## monolayer MoSe2 on Cu3Au(111)
r²SCAN+rVV10 with HSE06 band edges results
remark: this method failed a lab check: a barrier's change between two contacts, against spectra
E_c − E_F at the interface: 0.614 eV
E_F − E_v at the interface: 1.191 eV

## Nb(110) on HfO2(111) (baddeleyite structure)
r²SCAN+rVV10 results
equilibrium interfacial distance d_0: 1.37 Å

## NbIr3/Ge (001) interface
r²SCAN with HSE06 band edges results
remark: this method failed its lab check
E_c − E_F at the interface: 0.51 eV
E_F − E_v at the interface: 0.14 eV

## cubic YN (100) with a tetragonal AgLaOS (001) overlayer
r²SCAN+rVV10 with HSE06 band edges results
VBM of the film relative to the substrate: -0.58 eV
CBM of the film relative to the substrate: 0.75 eV

## chalcopyrite AgInTe2 (110) with a monoclinic As2Te3 (001) overlayer
r²SCAN+rVV10 with HSE06 band edges results
VBM of the film relative to the substrate: 0.24 eV
CBM of the film relative to the substrate: 0.10 eV

## GaN covered by a-Ti0.6B0.4O1.31N0.33
r²SCAN results
remark: a learned potential made the glass
density of the insulating layer: 2.770 g/cc
gate dielectric optical permittivity ε_opt: 4.083

## W/InAs (110) interface
r²SCAN with HSE06 band edges results
remark: this method failed a lab check: a barrier's change between two contacts on one III–V crystal; this method failed a lab check: a barrier's change between two nitrides or other such compounds on Si or Ge
E_c − E_F at the interface: -0.30 eV
E_F − E_v at the interface: 0.55 eV

## Pt3Sr on amorphous Al2O3
r²SCAN results
remark: a learned potential made the glass; this method failed a lab check: effective work function on HfO₂
Φ_m,eff: 3.677 eV

## K (110) deposited on Mg-terminated KMgF3 (001) (cubic perovskite structure)
r²SCAN+rVV10 results
remark: this method failed a lab check: a work of adhesion's change between two substrates
ideal work of separation: 0.30 J/m^2
effective work of adhesion min(W_sep, 2γ_metal): 0.26 J/m^2
wetting angle θ: 0 degrees

## Yb3Ge5 on diamond(110)
r²SCAN results
interfacial energy: 4.27 J/m^2

## tetragonal Cu2CdSnS4 (001) with a cubic KNiF3 (100) overlayer
r²SCAN+rVV10 with HSE06 band edges results
VBM of the film relative to the substrate: -1.65 eV
CBM of the film relative to the substrate: 3.53 eV

## Mg on AlGaAs2(110)
r²SCAN results
interfacial energy: -0.15 J/m^2

## fluorite CaF2 (111)/monoclinic Bi2Se3O10 (110) interface
r²SCAN+rVV10 results
ideal work of separation: 0.40 J/m^2
shortest interatomic distance across the interface: 2.17 Å
interfacial dipole shift: -0.20 eV

## tetragonal SnO2 (100)/tetragonal HfO2 (001) interface
r²SCAN+rVV10 results
ideal work of separation: 1.98 J/m^2
shortest interatomic distance across the interface: 1.99 Å
interfacial dipole shift: 0.47 eV

## Ca0.5Pb0.5ZrO3/SrZr0.75Sn0.25O3 on Ca0.5Pb0.5ZrO3(001)
a dielectric-dependent hybrid with spin–orbit coupling results
remark: this method failed a lab check: barrier for electrons
CBM of the second layer relative to the first layer: 0.431 eV

## tetragonal Fe2B (001)/orthorhombic BiVO4 (010) interface
r²SCAN+rVV10 results
remark: this method failed a lab check: work of separation
ideal work of separation: 1.62 J/m^2